Calculated properties

With r²SCAN+SOC, we obtain for TaNbMo2C4 (space group Cm, monoclinic) (remark: doubtful: it includes the strain energy of another functional's geometry) an excess enthalpy over a mechanical mixture of Fmm2 Ta3NbC4 and Fmm2 NbMo3C4 of -0.733 meV per atom.